DFT results

Within DFT-r2SCAN, pyrochlore Gd2Pb2O7 is found to have a density of 9.00 g/cm³, an energy above competing phases of -65 meV/atom and a cohesive energy of 5.33 eV/atom.
Within r²SCAN+rVV10, LiNaCsSb [P-3m1, no. 164] is found to have a density of 3.52 g/cm³, an energy above competing phases of 43 meV/atom and a cohesive energy of 2.17 eV/atom.
Ca2TeS [R-3m, no. 166] was studied in r²SCAN+rVV10, where its density equals 3.67 g/cm³, its energy above competing phases equals 52 meV/atom and its cohesive energy equals 4.66 eV/atom.
Within r²SCAN+U+rVV10, Ni(NO3)2 [R-3] is found to have a density of 3.16 g/cm³ and an energy above competing phases of -138 meV/atom.
Within DFT-r2SCAN, MoLa15O16Se3S8Cl [Pm, no. 6] is found to have a density of 5.44 g/cm³, an energy above competing phases of 104 meV/atom and a cohesive energy of 6.25 eV/atom.
Within DFT-r2SCAN, Ca2MnVO6 [P21/c] is found to have a density of 4.50 g/cm³, an energy above competing phases of 48 meV/atom and a cohesive energy of 5.74 eV/atom.
Within DFT-r2SCAN, Cu2Ac4Te3 [C2/m, no. 12] is found to have a density of 7.93 g/cm³, an energy above competing phases of 4 meV/atom, a cohesive energy of 4.42 eV/atom and a states at Fermi level of 0.62 per eV per atom.
Within r²SCAN+rVV10, radium telluride [Fm-3m, no. 225] is found to have a density of 6.26 g/cm³, an energy above competing phases of -300 meV/atom and a cohesive energy of 4.08 eV/atom.
In the lab, Bi2O3 (P21/c) shows a cohesive energy of 3.61 eV per atom (heats of formation). In the lab, Bi2O3 (α (bismite), P21/c) shows a density of 9.371 g/cm³ (X-ray). Within DFT-r2SCAN, bismuth trioxide [P4_2/n, no. 86] is found to have a density of 9.08 g/cm³, an energy above competing phases of 13 meV/atom and a cohesive energy of 3.89 eV/atom.
Within DFT-r2SCAN, Ba2Ca13Pt6In3 [C2/m] is found to have a density of 5.48 g/cm³, an energy above competing phases of 19 meV/atom, a cohesive energy of 3.78 eV/atom and a states at Fermi level of 0.36 per eV per atom.
Al4V [C2/m, no. 12] was studied in DFT-r2SCAN, where its density equals 3.57 g/cm³, its energy above competing phases equals 31 meV/atom, its cohesive energy equals 4.05 eV/atom and its states at Fermi level equals 0.33 per eV per atom.
GeW8Se7S8 [P3m1] was studied in r²SCAN+D4, where its density equals 8.37 g/cm³ and its energy above competing phases equals 108 meV/atom.
Within r²SCAN+rVV10, ZnMg3O4 [R-3m, no. 166] is found to have a density of 4.50 g/cm³, an energy above competing phases of 20 meV/atom and a cohesive energy of 4.98 eV/atom.
In2Pd9Ta [P4/mmm, no. 123] was studied in DFT-r2SCAN, where its density equals 12.05 g/cm³, its energy above competing phases equals -5 meV/atom, its cohesive energy equals 4.67 eV/atom and its states at Fermi level equals 0.25 per eV per atom.
Within DFT-r2SCAN, Sn2Li2Te3 [R-3m, no. 166] is found to have a density of 5.23 g/cm³, an energy above competing phases of 40 meV/atom and a cohesive energy of 2.98 eV/atom.
TaSnN2 [P6_3/mmc, no. 194] was studied in DFT-r2SCAN, where its density equals 9.88 g/cm³, its energy above competing phases equals 334 meV/atom, its cohesive energy equals 5.71 eV/atom and its states at Fermi level equals 0.25 per eV per atom.
Measurements on In2S3 (I41/amd) find a cohesive energy of 3.45 eV per atom (heats of formation). Measurements on In2S3 (β, I41/amd) find a density of 4.61 g/cm³. Within r²SCAN+rVV10, indium sulphide [Cmc2_1, no. 36] is found to have a density of 4.54 g/cm³, an energy above competing phases of 20 meV/atom and a cohesive energy of 3.66 eV/atom.
Within DFT-PBEsol, Pd5CaTe2 [I4/mmm, no. 139] is found to have a density of 8.76 g/cm³, an energy above competing phases of 266 meV/atom and a states at Fermi level of 0.64 per eV per atom.
Within r²SCAN+rVV10, Y2BaO2 [I4/mmm, no. 139] is found to have a density of 4.01 g/cm³, an energy above competing phases of 85 meV/atom, a cohesive energy of 5.85 eV/atom and a states at Fermi level of 0.49 per eV per atom.
Measurements on RuB2 (Pmmn) find a density of 7.567 g/cm³ (X-ray). Within DFT-r2SCAN, ReB2-type RuB2 [P63/mmc] is found to have a density of 7.66 g/cm³, an energy above competing phases of 16 meV/atom, a cohesive energy of 6.52 eV/atom and a states at Fermi level of 0.35 per eV per atom.
BiGeTeSeI [R3m, no. 160] was studied in r²SCAN+D4, where its density equals 6.42 g/cm³.
YNdB2N4 [P1, no. 1] was studied in DFT-r2SCAN, where its density equals 5.52 g/cm³ and its energy above competing phases equals 15 meV/atom.
Within DFT-r2SCAN, Nb8Na23O32 [Cm, no. 8] is found to have a density of 3.81 g/cm³, an energy above competing phases of 24 meV/atom and a cohesive energy of 5.06 eV/atom.
VTeO4F [P2_1, no. 4] was studied in r²SCAN+rVV10, where its density equals 4.62 g/cm³, its energy above competing phases equals 34 meV/atom and its cohesive energy equals 4.82 eV/atom.
Within DFT-r2SCAN, Be2GaGeSiN5 [C222] is found to have a density of 4.64 g/cm³, an energy above competing phases of 33 meV/atom and a cohesive energy of 5.26 eV/atom.
CdMg2As2 [Ibca, no. 73] was studied in DFT-r2SCAN, where its density equals 4.26 g/cm³, its energy above competing phases equals 9 meV/atom and its cohesive energy equals 2.63 eV/atom.
Within BEEF-vdW, AuPd2Y7 [Cmc2_1, no. 36] is found to have a density of 6.20 g/cm³ and a states at Fermi level of 1.23 per eV per atom.
SrTlO2 [R-3m, no. 166] was studied in DFT-r2SCAN, where its density equals 8.02 g/cm³, its energy above competing phases equals 198 meV/atom, its cohesive energy equals 4.10 eV/atom and its states at Fermi level equals 0.61 per eV per atom.
Ir8Ag8O27 [P-4m2, no. 115] was studied in DFT-r2SCAN, where its density equals 9.19 g/cm³, its energy above competing phases equals 19 meV/atom, its cohesive energy equals 4.23 eV/atom and its states at Fermi level equals 0.65 per eV per atom.
Ni3CsS4 [P6/mmm, no. 191] was studied in DFT-r2SCAN, where its density equals 3.85 g/cm³, its energy above competing phases equals 11 meV/atom, its cohesive energy equals 4.02 eV/atom and its states at Fermi level equals 0.52 per eV per atom.
Within DFT-r2SCAN, Zr5TlC4Sb [R3m] is found to have a density of 7.68 g/cm³, an energy above competing phases of 52 meV/atom, a cohesive energy of 6.60 eV/atom and a states at Fermi level of 0.24 per eV per atom.
Within DFT-r2SCAN, AlY31Ca16O64 [R-3m, no. 166] is found to have a density of 4.22 g/cm³, an energy above competing phases of 69 meV/atom and a cohesive energy of 6.69 eV/atom.